{"compound": "Rb2Ce(BO3)2", "space_group": "R-3m, #166", "method": "HSE06", "computed E_gap [eV]": 3.12}
{"compound": "CsMgPuSe3", "space_group": "Cmcm, #63", "method": "HSE06", "computed E_gap [eV]": 2.83}